* WO2F (C2/c): r²SCAN+U and HSE06 ion-clamped dielectric constant 7.22, ionic permittivity 16.8, index of refraction 2.69, birefringence δ 1.152, sub-gap reflectivity R 0.209, high-frequency polarizability α∞ 9.53 Å³ per formula unit